MACE-MPA-0 (machine-learned potential) predicts that tetragonal EuO2SSn in P4/mmm has a bulk modulus of 92 GPa.
PET-OMAD-S+D3(BJ) (machine-learned potential) gives monoclinic Al2As5B2In4Sb3 in C2 a bulk modulus of 67 GPa.
PBE predicts that Heusler InMnNi2 has a bulk modulus of 134 GPa.
PBE predicts that aluminum has a bulk modulus of 80 GPa. Experimentally, it has a bulk modulus of 75.2 GPa (isothermal).
PET-MAD-S 1.6 (machine-learned potential) gives trigonal As2B8P3Sb3 in P3m1 a bulk modulus of 135 GPa.
GFN1-xTB (tight binding) predicts that monoclinic Se4WZr in P2/m (remark: doubtful: it relaxed to a cell whose proportions differ from the given one's by over 8%) has a bulk modulus of 39 GPa.
PBEsol predicts that C15 CaPt2 in Fd-3m has a bulk modulus of 153 GPa.
PBEsol predicts that orthorhombic titanium orthosilicate in Cmmm has a bulk modulus of 257 GPa.